First-principles data

compound, space group, case, theory, surface formation energy [J m⁻²]
B2 ScRh, Pm-3m, (110) surface, r²SCAN, 1.8